Relaxed structures from a DFT study of the C11b MoSi2(110) / 7 atomic planes of N-terminated rock-salt TaN(111) / C11b MoSi2(110) junction

They can include metastable forms and reference structures, such as a clean host or a free molecule. Learned potentials proposed many of the starting structures, and made any amorphous part.

The stack (Mo30N28Si60Ta21), relaxed in r2SCAN under constraints:
139
Lattice="7.9539 0 0 -3.977 6.9025 0 0 0 43" pbc="T T F"
Si -0.418 1.15 5.343
Mo 2.254 1.15 5.343
Si 4.926 1.15 5.343
Mo -1.723 3.451 5.343
Si 0.949 3.451 5.343
Si 3.559 3.451 5.343
Si -3.028 5.752 5.343
Si -0.418 5.752 5.343
Mo 2.254 5.752 5.343
Si 0.949 1.15 7.594
Si 3.559 1.15 7.594
Mo 6.231 1.15 7.594
Si -0.418 3.451 7.594
Mo 2.254 3.451 7.594
Si 4.926 3.451 7.594
Mo -1.723 5.752 7.594
Si 0.949 5.752 7.594
Si 3.559 5.752 7.594
Mo 2.254 1.143 9.835
Mo -1.724 3.452 9.83
Si 0.943 3.455 9.844
Si 3.57 3.456 9.845
Mo 2.254 5.757 9.823
Si -0.413 1.146 9.855
Si 4.919 1.149 9.85
Si -3.033 5.749 9.855
Si -0.416 5.749 9.857
Mo 2.261 3.457 12.041
Mo 6.231 1.148 12.084
Si 0.967 1.155 12.106
Si 3.568 1.159 12.13
Si -0.39 3.444 12.105
Si 4.911 3.443 12.109
Mo -1.717 5.757 12.114
Si 0.923 5.758 12.086
Si 3.581 5.752 12.121
Mo -1.721 3.405 14.249
Mo 2.274 5.759 14.24
Si -0.381 1.156 14.272
Mo 2.254 1.176 14.255
Si 3.536 3.439 14.331
Si 1.001 3.482 14.317
Si 4.917 1.133 14.383
Si -0.412 5.733 14.406
Si -3.063 5.732 14.463
Ta 6.402 2.157 16.704
Ta -1.825 5.267 16.737
Ta 3.093 5.913 16.763
N -0.221 0.798 17.367
N -0.793 3.762 17.532
N 4.394 4.684 17.514
N 4.842 1.841 17.738
N -1.312 6.862 17.74
N 1.443 5.751 17.782
N 2.047 2.786 17.914
Ta 1.295 1.016 18.589
Ta 0.777 4.043 18.629
Ta 4.475 0.177 18.875
Ta 3.837 3.215 18.938
N 3.232 1.548 20.095
N 0.372 2.516 20.089
N 2.674 4.527 20.115
N -0.161 5.442 20.067
N -3.065 6.631 20.219
N 5.905 0.616 20.251
N 5.398 3.523 20.307
Ta -0.66 3.858 21.337
Ta -0.446 0.824 21.38
Ta 2.101 2.888 21.429
Ta 4.558 4.969 21.416
Ta 1.523 5.691 21.378
Ta 2.536 0.162 21.526
Ta 4.731 1.9 21.643
N -1.264 2.234 22.547
N -1.793 5.214 22.537
N 4.325 0.114 22.616
N 1.347 1.297 22.626
N 3.226 6.1 22.558
N 3.824 3.36 22.671
N 0.871 4.156 22.748
Ta 2.652 4.54 23.888
Ta 0.235 2.422 24.11
Ta -0.45 5.736 24.1
N 1.375 5.784 24.939
N -0.839 3.91 24.969
N 1.924 2.976 25.078
N 4.237 4.969 25.25
N 2.671 0.055 25.299
N -0.308 0.967 25.273
N 4.809 1.932 25.26
Ta 5.846 0.449 25.881
Ta 5.476 3.649 26.002
Ta 3.014 1.875 26.213
Ta -3.03 6.574 26.191
Si 3.933 3.043 28.339
Si 2.559 0.47 28.404
Si -0.097 0.592 28.444
Si -1.379 2.911 28.43
Mo 5.234 0.56 28.521
Mo 1.263 2.921 28.484
Si -0.028 5.192 28.472
Si 2.531 5.214 28.489
Mo -2.687 5.193 28.588
Si 2.573 2.9 30.634
Mo 1.267 0.614 30.69
Si 3.91 0.601 30.68
Si 6.553 0.595 30.683
Si -0.04 2.897 30.671
Mo 5.234 2.885 30.669
Si -1.374 5.184 30.71
Mo 1.266 5.197 30.749
Si 3.908 5.209 30.702
Si -0.052 0.597 32.939
Si 2.57 0.598 32.936
Si -1.411 2.894 32.927
Si 3.922 2.895 32.931
Si 2.569 5.198 32.949
Mo 5.232 0.604 32.961
Mo 1.257 2.891 32.951
Mo -2.72 5.197 32.954
Si -0.051 5.2 32.95
Mo 1.258 0.597 35.193
Si 3.93 0.597 35.193
Si 6.54 0.597 35.193
Si -0.047 2.898 35.193
Si 2.563 2.898 35.193
Mo 5.235 2.898 35.193
Si -1.414 5.199 35.193
Mo 1.258 5.199 35.193
Si 3.93 5.199 35.193
Si -0.047 0.597 37.445
Si 2.563 0.597 37.445
Mo 5.235 0.597 37.445
Si -1.414 2.898 37.445
Mo 1.258 2.898 37.445
Si 3.93 2.898 37.445
Mo -2.719 5.199 37.445
Si -0.047 5.199 37.445
Si 2.563 5.199 37.445

The stack (Mo30N28Si60Ta21), relaxed in r2SCAN under constraints:
139
Lattice="7.9539 0 0 -3.977 6.9025 0 0 0 43" pbc="T T F"
Si -0.418 1.15 5.343
Mo 2.254 1.15 5.343
Si 4.926 1.15 5.343
Mo -1.723 3.451 5.343
Si 0.949 3.451 5.343
Si 3.559 3.451 5.343
Si -3.028 5.752 5.343
Si -0.418 5.752 5.343
Mo 2.254 5.752 5.343
Si 0.949 1.15 7.594
Si 3.559 1.15 7.594
Mo 6.231 1.15 7.594
Si -0.418 3.451 7.594
Mo 2.254 3.451 7.594
Si 4.926 3.451 7.594
Mo -1.723 5.752 7.594
Si 0.949 5.752 7.594
Si 3.559 5.752 7.594
Si -0.412 1.15 9.848
Si 4.917 1.15 9.835
Mo 2.255 1.152 9.834
Mo -1.724 3.451 9.836
Si 3.564 3.454 9.848
Mo 2.256 5.751 9.827
Si 0.946 3.452 9.856
Si -3.028 5.75 9.855
Si -0.417 5.751 9.856
Mo 6.232 1.141 12.065
Si 0.95 1.151 12.101
Si 3.575 1.15 12.104
Si 4.907 3.444 12.101
Si -0.4 3.463 12.13
Mo 2.247 3.456 12.095
Si 0.931 5.746 12.093
Mo -1.721 5.752 12.105
Si 3.586 5.751 12.093
Si -0.424 1.219 14.242
Mo 2.275 5.746 14.241
Mo 2.235 1.152 14.28
Si 4.947 1.167 14.336
Mo -1.727 3.43 14.272
Si 0.959 3.424 14.445
Si 3.571 3.414 14.353
Si -3.052 5.651 14.411
Si -0.35 5.813 14.412
Ta 3.502 6.794 16.55
Ta -1.619 5.959 16.699
Ta 1.219 5.051 16.778
Ta 1.985 2.024 16.853
Ta -1.356 2.87 16.915
N 0.121 1.646 17.285
N -0.576 4.508 17.518
N 4.601 5.528 17.623
N 1.82 6.691 17.602
N 2.944 0.6 17.701
N 2.324 3.739 17.734
N 4.989 2.592 17.911
Ta 4.019 4.075 18.736
Ta 4.588 0.827 19.091
N -0.01 6.096 20.125
N 3.475 2.146 20.215
N 6.213 1.158 20.253
N 2.959 5.025 20.349
N 5.599 4.054 20.401
N 1.113 0.18 20.474
N 0.587 3.075 20.478
Ta -0.464 4.53 21.234
Ta 4.637 5.495 21.444
Ta 1.728 6.313 21.39
Ta 2.782 0.597 21.484
Ta -0.161 1.448 21.478
Ta 2.319 3.32 21.463
Ta 5.126 2.427 21.657
N 4.507 0.687 22.613
N 1.117 4.733 22.736
N -1.618 5.665 22.695
N 3.4 6.638 22.671
N 1.655 1.824 22.758
N -1.101 2.776 22.812
N 3.994 3.837 22.81
Ta 2.886 5.192 24.041
Ta 0.634 2.91 24.17
Ta -2.274 3.947 24.161
Ta -0.158 6.258 24.208
N -0.539 4.491 24.964
N 4.554 5.394 25.138
N 1.659 6.42 25.059
N 2.216 3.545 25.224
N -0.013 1.48 25.302
N 2.842 0.532 25.397
N 5.052 2.511 25.357
Ta 6.153 1.073 26.07
Ta 1.093 0.032 26.188
Ta 3.275 2.302 26.267
Si -0.186 0.916 28.422
Si 2.505 0.876 28.454
Si -1.499 3.315 28.534
Mo 1.186 3.308 28.547
Si 3.867 3.4 28.55
Si -0.136 5.555 28.538
Mo 5.138 0.961 28.604
Si 2.446 5.585 28.552
Mo -2.795 5.576 28.658
Mo 1.175 0.983 30.739
Si 6.462 0.965 30.742
Si -0.129 3.267 30.728
Si 2.472 3.272 30.722
Si 3.82 0.968 30.768
Mo 5.144 3.241 30.794
Si -1.48 5.554 30.774
Mo 1.172 5.569 30.819
Si 3.832 5.572 30.774
Si -0.142 0.968 33.006
Si 2.475 0.968 33.003
Mo 5.143 0.968 33.041
Si -1.494 3.262 33.01
Mo 1.165 3.261 33.028
Si 3.831 3.263 33.01
Mo -2.811 5.573 33.03
Si -0.144 5.572 33.022
Si 2.479 5.571 33.019
Mo 1.167 0.966 35.268
Si 3.839 0.966 35.268
Si 6.449 0.966 35.268
Si -0.138 3.267 35.268
Si 2.472 3.267 35.268
Mo 5.144 3.267 35.268
Si -1.505 5.568 35.268
Mo 1.167 5.568 35.268
Si 3.839 5.568 35.268
Si -0.138 0.966 37.52
Si 2.472 0.966 37.52
Mo 5.144 0.966 37.52
Si -1.505 3.267 37.52
Mo 1.167 3.267 37.52
Si 3.839 3.267 37.52
Mo -2.81 5.568 37.52
Si -0.138 5.568 37.52
Si 2.472 5.568 37.52

The stack (Mo30N28Si60Ta21), relaxed in r2SCAN under constraints:
139
Lattice="7.9539 0 0 -3.977 6.9025 0 0 0 43" pbc="T T F"
Si -0.418 1.15 5.343
Mo 2.254 1.15 5.343
Si 4.926 1.15 5.343
Mo -1.723 3.451 5.343
Si 0.949 3.451 5.343
Si 3.559 3.451 5.343
Si -3.028 5.752 5.343
Si -0.418 5.752 5.343
Mo 2.254 5.752 5.343
Si 0.949 1.15 7.594
Si 3.559 1.15 7.594
Mo 6.231 1.15 7.594
Si -0.418 3.451 7.594
Mo 2.254 3.451 7.594
Si 4.926 3.451 7.594
Mo -1.723 5.752 7.594
Si 0.949 5.752 7.594
Si 3.559 5.752 7.594
Mo 2.253 1.146 9.823
Mo -1.724 3.455 9.825
Mo 2.255 5.751 9.817
Si -0.411 1.148 9.852
Si 4.921 1.15 9.855
Si 0.942 3.452 9.856
Si 3.566 3.454 9.852
Si -3.034 5.752 9.861
Si -0.418 5.751 9.861
Mo 6.226 1.149 12.054
Si 0.938 1.154 12.114
Si 3.576 1.16 12.107
Si -0.404 3.441 12.119
Si 4.905 3.443 12.121
Mo 2.252 3.452 12.056
Mo -1.722 5.751 12.102
Si 0.928 5.754 12.085
Si 3.586 5.751 12.123
Mo 2.281 5.759 14.226
Mo 2.248 1.184 14.26
Mo -1.74 3.414 14.272
Si 0.98 3.512 14.337
Si 4.935 1.132 14.356
Si -0.405 1.154 14.365
Si 3.535 3.435 14.391
Si -0.394 5.762 14.378
Si -3.046 5.72 14.468
Ta -1.685 5.542 16.74
Ta 1.605 1.739 16.807
Ta 6.328 2.48 16.798
Ta 2.951 6.115 16.768
N -0.286 1.054 16.941
N -0.725 3.998 17.533
N 4.459 5.067 17.553
N 2.54 0.342 17.668
N 2.1 3.319 17.812
N 1.347 6.148 17.825
N 4.747 2.144 17.867
Ta 3.856 3.629 18.709
Ta 0.775 4.498 18.943
Ta 4.198 0.454 19.022
N -0.622 5.701 19.958
N 0.186 2.76 20.226
N 2.475 4.676 20.209
N 3.075 1.86 20.316
N 5.688 0.915 20.391
N -3.355 6.686 20.36
N 5.136 3.644 20.458
Ta 2.451 0.086 21.281
Ta -0.496 1.106 21.275
Ta -0.979 4.172 21.284
Ta 4.108 5.137 21.445
Ta 1.193 5.98 21.351
Ta 1.837 2.952 21.452
Ta 4.721 2.144 21.93
N 4.004 0.376 22.637
N 1.122 1.526 22.597
N -2.087 5.424 22.582
N 2.929 6.292 22.641
N 6.484 2.438 22.657
N 3.429 3.506 22.699
N 0.662 4.365 22.654
Ta 0.064 2.61 24.147
Ta 2.588 4.887 24.106
Ta -0.713 5.902 24.12
N 1.137 5.968 24.926
N -1.04 4.101 24.982
N 1.722 3.235 25.079
N 4.634 2.197 25.234
N 2.552 0.294 25.326
N -0.537 1.196 25.349
N 4.099 5.25 25.279
Ta 5.591 0.682 25.868
Ta 5.298 3.873 26.079
Ta 2.816 2.157 26.249
Ta -3.15 6.895 26.286
Si 3.774 3.353 28.363
Si 2.414 0.783 28.453
Si -0.234 0.933 28.507
Mo 5.092 0.885 28.523
Si -1.522 3.227 28.474
Mo 1.121 3.232 28.526
Si -0.169 5.502 28.496
Si 2.396 5.534 28.509
Mo -2.842 5.504 28.62
Mo 1.128 0.925 30.728
Si 3.776 0.917 30.71
Si 6.409 0.914 30.718
Si -0.181 3.213 30.711
Si 2.431 3.217 30.673
Mo 5.093 3.199 30.707
Si -1.514 5.5 30.747
Si 3.764 5.525 30.737
Mo 1.125 5.52 30.774
Si -0.192 0.913 32.975
Si 2.432 0.915 32.973
Mo 5.092 0.919 32.995
Si -1.552 3.211 32.961
Mo 1.118 3.209 32.984
Si 3.782 3.211 32.968
Mo -2.86 5.513 32.987
Si -0.189 5.518 32.984
Si 2.429 5.514 32.983
Mo 1.119 0.913 35.228
Si 3.791 0.913 35.228
Si 6.401 0.913 35.228
Si -0.186 3.214 35.228
Si 2.424 3.214 35.228
Mo 5.096 3.214 35.228
Si -1.553 5.515 35.228
Mo 1.119 5.515 35.228
Si 3.791 5.515 35.228
Si -0.186 0.913 37.48
Si 2.424 0.913 37.48
Mo 5.096 0.913 37.48
Si -1.553 3.214 37.48
Mo 1.119 3.214 37.48
Si 3.791 3.214 37.48
Mo -2.858 5.515 37.48
Si -0.186 5.515 37.48
Si 2.424 5.515 37.48

The stack (Mo30N28Si60Ta21), relaxed in r2SCAN under constraints:
139
Lattice="7.9539 0 0 -3.977 6.9025 0 0 0 43" pbc="T T F"
Si -0.418 1.15 5.343
Mo 2.254 1.15 5.343
Si 4.926 1.15 5.343
Mo -1.723 3.451 5.343
Si 0.949 3.451 5.343
Si 3.559 3.451 5.343
Si -3.028 5.752 5.343
Si -0.418 5.752 5.343
Mo 2.254 5.752 5.343
Si 0.949 1.15 7.594
Si 3.559 1.15 7.594
Mo 6.231 1.15 7.594
Si -0.418 3.451 7.594
Mo 2.254 3.451 7.594
Si 4.926 3.451 7.594
Mo -1.723 5.752 7.594
Si 0.949 5.752 7.594
Si 3.559 5.752 7.594
Si -0.413 1.149 9.849
Si 4.917 1.15 9.834
Mo 2.254 1.151 9.835
Mo -1.724 3.451 9.837
Si 3.563 3.453 9.849
Mo 2.255 5.751 9.829
Si 0.947 3.451 9.854
Si -3.028 5.75 9.852
Si -0.417 5.751 9.856
Mo 6.232 1.139 12.068
Si 0.952 1.151 12.1
Si 3.577 1.151 12.106
Si 4.905 3.441 12.096
Si -0.394 3.463 12.125
Mo 2.249 3.455 12.096
Si 0.932 5.746 12.091
Si 3.583 5.749 12.096
Mo -1.719 5.753 12.108
Si -0.419 1.221 14.236
Mo 2.271 5.75 14.25
Mo 2.237 1.144 14.281
Mo -1.722 3.432 14.253
Si 4.954 1.166 14.35
Si 3.573 3.408 14.357
Si -3.035 5.641 14.409
Si -0.375 5.815 14.391
Si 0.956 3.411 14.465
Ta 3.566 6.742 16.509
Ta 1.977 2.011 16.846
Ta 1.277 4.971 16.772
Ta -1.626 5.93 16.763
Ta -1.322 2.863 16.883
N 0.116 1.613 17.285
N -0.536 4.513 17.511
N 4.617 5.494 17.603
N 1.878 6.628 17.647
N 2.958 0.616 17.729
N 2.377 3.714 17.702
N 5.027 2.581 17.849
Ta 4.737 0.792 18.849
Ta 4.027 3.997 18.966
N -0.059 6.314 20.116
N 3.503 2.345 20.21
N 2.943 5.257 20.209
N 6.082 1.372 20.305
N 0.516 3.245 20.318
N 1.096 0.328 20.376
N -2.4 4.208 20.36
Ta -0.531 4.671 21.165
Ta -0.152 1.561 21.259
Ta 2.188 3.597 21.325
Ta 1.699 6.406 21.347
Ta 2.751 0.842 21.385
Ta 4.643 5.66 21.509
Ta 5.103 2.651 21.855
N -1.597 5.933 22.525
N 4.444 0.887 22.566
N 1.584 1.97 22.634
N -1.084 2.903 22.627
N 3.355 6.793 22.59
N 3.868 4.021 22.657
N 1.037 4.864 22.675
Ta 0.56 3.182 23.917
Ta 3.016 5.353 24.108
Ta -0.256 6.398 24.11
N 1.601 6.522 24.868
N -0.602 4.654 24.993
N 2.161 3.763 25.082
N 5.073 2.743 25.191
N 4.537 5.785 25.231
N 2.98 0.823 25.266
N -0.08 1.775 25.296
Ta 6.074 1.246 25.8
Ta -2.206 4.414 26.035
Ta 1.238 0.547 26.186
Ta 3.274 2.669 26.205
Si 4.192 3.9 28.313
Si 2.823 1.32 28.388
Si 0.186 1.47 28.443
Si -1.105 3.766 28.43
Si 0.241 6.054 28.448
Mo 5.514 1.427 28.47
Mo 1.533 3.786 28.465
Si 2.813 6.082 28.459
Mo -2.429 6.052 28.575
Si 2.847 3.761 30.615
Mo 1.542 1.475 30.672
Si 4.189 1.462 30.65
Si 6.823 1.457 30.66
Mo 5.506 3.743 30.654
Si 0.235 3.759 30.653
Si -1.101 6.045 30.69
Mo 1.539 6.062 30.722
Si 4.177 6.07 30.682
Si 0.222 1.459 32.917
Si 2.846 1.46 32.916
Mo 5.506 1.464 32.939
Si -1.138 3.756 32.905
Mo 1.531 3.754 32.93
Si 4.195 3.756 32.912
Mo -2.446 6.059 32.932
Si 0.223 6.062 32.928
Si 2.843 6.059 32.927
Mo 1.532 1.458 35.172
Si 4.204 1.458 35.172
Si 6.814 1.458 35.172
Si 0.227 3.759 35.172
Si 2.837 3.759 35.172
Mo 5.509 3.759 35.172
Si -1.14 6.06 35.172
Mo 1.532 6.06 35.172
Si 4.204 6.06 35.172
Si 0.227 1.458 37.424
Si 2.837 1.458 37.424
Mo 5.509 1.458 37.424
Si -1.14 3.759 37.424
Mo 1.532 3.759 37.424
Si 4.204 3.759 37.424
Mo -2.445 6.06 37.424
Si 0.227 6.06 37.424
Si 2.837 6.06 37.424

The stack (Mo30N28Si60Ta21), relaxed in r2SCAN under constraints:
139
Lattice="7.9539 0 0 -3.977 6.9025 0 0 0 43" pbc="T T F"
Si -0.418 1.15 5.343
Mo 2.254 1.15 5.343
Si 4.926 1.15 5.343
Mo -1.723 3.451 5.343
Si 0.949 3.451 5.343
Si 3.559 3.451 5.343
Si -3.028 5.752 5.343
Si -0.418 5.752 5.343
Mo 2.254 5.752 5.343
Si 0.949 1.15 7.594
Si 3.559 1.15 7.594
Mo 6.231 1.15 7.594
Si -0.418 3.451 7.594
Mo 2.254 3.451 7.594
Si 4.926 3.451 7.594
Mo -1.723 5.752 7.594
Si 0.949 5.752 7.594
Si 3.559 5.752 7.594
Mo 2.253 1.146 9.821
Mo -1.724 3.456 9.823
Mo 2.255 5.751 9.816
Si -0.411 1.149 9.853
Si 4.921 1.15 9.856
Si 0.942 3.451 9.857
Si 3.567 3.453 9.853
Si -3.033 5.752 9.861
Si -0.417 5.751 9.86
Si 0.939 1.153 12.115
Si 3.577 1.159 12.109
Mo 6.226 1.152 12.052
Si -0.404 3.442 12.123
Mo 2.252 3.45 12.052
Si 4.907 3.446 12.123
Mo -1.722 5.749 12.097
Si 0.928 5.753 12.086
Si 3.586 5.751 12.12
Mo 2.281 5.758 14.215
Mo 2.254 1.178 14.256
Mo -1.736 3.419 14.275
Si 0.987 3.509 14.341
Si 4.943 1.133 14.36
Si -0.407 1.154 14.378
Si 3.531 3.437 14.396
Si -0.394 5.763 14.381
Si -3.046 5.724 14.455
Ta 1.634 1.726 16.824
Ta 6.348 2.491 16.819
Ta -1.703 5.534 16.755
Ta 2.964 6.126 16.769
N -0.264 1.063 16.933
N -0.726 4.021 17.557
N 4.447 5.061 17.558
N 2.565 0.323 17.673
N 2.099 3.291 17.829
N 1.37 6.148 17.806
N 4.759 2.163 17.855
Ta 3.851 3.624 18.759
Ta 4.265 0.476 19.015
Ta 0.801 4.487 18.979
N -0.547 5.714 20
N 2.489 4.723 20.203
N 3.1 1.906 20.291
N 0.209 2.833 20.269
N 5.733 0.946 20.36
N 5.164 3.707 20.45
N -3.345 6.71 20.364
Ta 2.434 0.154 21.228
Ta 1.252 6.061 21.345
Ta -0.48 1.171 21.448
Ta -0.941 4.185 21.362
Ta 4.12 5.183 21.422
Ta 1.839 2.971 21.533
Ta 4.727 2.197 21.895
N 1.27 1.44 22.453
N 4.004 0.412 22.612
N 6.454 2.491 22.59
N -2.068 5.47 22.601
N 3.446 3.571 22.734
N 0.728 4.464 22.65
N 2.967 6.39 22.673
Ta 2.336 4.948 23.931
Ta -0.81 6.07 24.089
N 1.034 6.079 24.968
N 1.732 3.316 25.225
N 2.375 0.42 25.282
N 4.551 2.251 25.348
N -1.246 4.417 25.292
N 3.89 5.397 25.303
N -0.609 1.372 25.704
Ta 5.507 0.744 25.976
Ta 0.027 3.199 26.076
Ta 0.711 0.026 26.248
Ta 4.982 4.027 26.152
Ta 2.777 2.153 26.364
Si -1.704 3.288 28.493
Si 3.584 3.395 28.51
Si 2.227 0.831 28.554
Mo 4.897 0.903 28.637
Si -0.358 5.54 28.578
Si 2.185 5.56 28.601
Si -0.437 0.939 28.655
Mo 0.908 3.265 28.663
Mo -3.054 5.576 28.711
Si 3.579 0.945 30.807
Si 6.201 0.947 30.843
Mo 4.895 3.235 30.808
Si -0.395 3.252 30.815
Si 2.246 3.25 30.819
Si -1.726 5.546 30.841
Si 3.568 5.567 30.842
Mo 0.93 0.962 30.853
Mo 0.922 5.553 30.887
Si -0.387 0.954 33.085
Si 2.234 0.953 33.08
Mo 4.897 0.958 33.108
Si -1.747 3.25 33.074
Mo 0.922 3.248 33.107
Si 3.589 3.25 33.071
Mo -3.055 5.547 33.1
Si 2.23 5.549 33.09
Si -0.389 5.55 33.088
Mo 0.921 0.951 35.339
Si 3.593 0.951 35.339
Si 6.203 0.951 35.339
Si -0.384 3.252 35.339
Si 2.226 3.252 35.339
Mo 4.898 3.252 35.339
Si -1.751 5.553 35.339
Mo 0.921 5.553 35.339
Si 3.593 5.553 35.339
Si -0.384 0.951 37.591
Si 2.226 0.951 37.591
Mo 4.898 0.951 37.591
Si -1.751 3.252 37.591
Mo 0.921 3.252 37.591
Si 3.593 3.252 37.591
Mo -3.056 5.553 37.591
Si -0.384 5.553 37.591
Si 2.226 5.553 37.591

The stack (Mo30N28Si60Ta21), relaxed in r2SCAN under constraints:
139
Lattice="7.9539 0 0 -3.977 6.9025 0 0 0 43" pbc="T T F"
Si -0.418 1.15 5.343
Mo 2.254 1.15 5.343
Si 4.926 1.15 5.343
Mo -1.723 3.451 5.343
Si 0.949 3.451 5.343
Si 3.559 3.451 5.343
Si -3.028 5.752 5.343
Si -0.418 5.752 5.343
Mo 2.254 5.752 5.343
Si 0.949 1.15 7.594
Si 3.559 1.15 7.594
Mo 6.231 1.15 7.594
Si -0.418 3.451 7.594
Mo 2.254 3.451 7.594
Si 4.926 3.451 7.594
Mo -1.723 5.752 7.594
Si 0.949 5.752 7.594
Si 3.559 5.752 7.594
Mo 2.253 1.142 9.835
Mo -1.724 3.453 9.828
Si 0.941 3.453 9.845
Si 3.569 3.455 9.845
Mo 2.254 5.756 9.821
Si -0.412 1.146 9.855
Si 4.918 1.149 9.853
Si -3.033 5.749 9.856
Si -0.417 5.75 9.857
Mo 2.259 3.451 12.038
Mo 6.23 1.147 12.076
Si 0.962 1.155 12.118
Si 3.565 1.159 12.137
Si -0.393 3.444 12.109
Si 4.909 3.439 12.11
Mo -1.719 5.761 12.114
Si 0.919 5.756 12.081
Si 3.587 5.752 12.111
Mo 2.269 5.756 14.212
Si -0.403 1.161 14.295
Mo 2.255 1.181 14.273
Mo -1.729 3.405 14.253
Si 3.533 3.447 14.328
Si 0.999 3.481 14.319
Si 4.93 1.13 14.378
Si -0.4 5.731 14.418
Si -3.056 5.712 14.45
Ta -1.766 5.415 16.74
Ta 2.998 6.079 16.73
Ta 6.369 2.367 16.776
N -0.287 0.963 17.275
N 4.36 4.87 17.478
N -0.789 3.921 17.555
N 2.565 0.158 17.69
N 4.772 1.967 17.779
N 1.402 5.921 17.762
N 2.021 2.889 17.95
Ta 1.182 1.219 18.559
Ta 3.805 3.418 18.668
Ta 4.311 0.27 18.935
Ta 0.816 4.314 18.914
N -0.518 5.555 19.935
N 0.27 2.546 20.108
N -3.233 6.656 20.14
N 3.051 1.672 20.218
N 2.52 4.504 20.157
N 5.737 0.721 20.326
N 5.198 3.462 20.318
Ta -0.97 3.966 21.185
Ta -1.477 6.781 21.234
Ta 1.26 5.806 21.33
Ta 7.447 0.759 21.38
Ta 4.092 4.956 21.403
Ta 1.829 2.772 21.491
Ta 4.755 2.006 21.795
N -2.053 5.231 22.483
N 4.031 0.203 22.574
N 1.145 1.33 22.585
N 6.486 2.315 22.566
N 3.46 3.32 22.636
N 0.69 4.167 22.597
N 2.95 6.221 22.694
Ta 2.572 4.704 23.96
Ta 0.02 2.448 24.146
Ta -0.72 5.756 24.074
N -1.08 3.936 24.918
N 1.097 5.78 24.869
N 1.663 3.053 25.073
N 4.594 2.014 25.188
N 4.065 5.061 25.214
N 2.505 0.114 25.277
N -0.58 1.016 25.315
Ta 5.546 0.489 25.809
Ta 5.252 3.695 26.01
Ta 2.78 1.975 26.201
Ta -3.198 6.7 26.226
Si 3.74 3.171 28.307
Si 2.372 0.601 28.395
Si -1.564 3.048 28.419
Si -0.211 5.324 28.444
Si -0.274 0.749 28.452
Mo 5.052 0.7 28.471
Mo 1.081 3.056 28.464
Si 2.358 5.354 28.455
Mo -2.88 5.324 28.566
Si 2.391 3.036 30.616
Mo 1.087 0.747 30.672
Si 3.735 0.736 30.653
Si 6.369 0.733 30.663
Si -0.221 3.032 30.653
Mo 5.053 3.018 30.652
Si -1.554 5.319 30.691
Mo 1.085 5.337 30.718
Si 3.723 5.344 30.681
Si -0.233 0.733 32.919
Si 2.392 0.735 32.917
Mo 5.052 0.738 32.939
Si -1.593 3.03 32.905
Mo 1.077 3.028 32.928
Si 3.741 3.031 32.912
Mo -2.9 5.333 32.931
Si -0.23 5.337 32.928
Si 2.388 5.333 32.927
Mo 1.078 0.733 35.172
Si 3.75 0.733 35.172
Si 6.36 0.733 35.172
Si -0.227 3.034 35.172
Si 2.383 3.034 35.172
Mo 5.055 3.034 35.172
Si -1.594 5.335 35.172
Mo 1.078 5.335 35.172
Si 3.75 5.335 35.172
Si -0.227 0.733 37.424
Si 2.383 0.733 37.424
Mo 5.055 0.733 37.424
Si -1.594 3.034 37.424
Mo 1.078 3.034 37.424
Si 3.75 3.034 37.424
Mo -2.899 5.335 37.424
Si -0.227 5.335 37.424
Si 2.383 5.335 37.424
